r2SCAN+rVV10 predicts that MgCd$_{2}$HgTe$_{4}$ in Cm (-1.2% uniaxial strain along [001]) has a calculated VBM–CBM gap of 1.14 eV.
PBE predicts that Pt$_{2}$In$_{3}$Ga in P-4m2 (at 1.5 GPa) has a calculated VBM–CBM gap of 0.00 eV.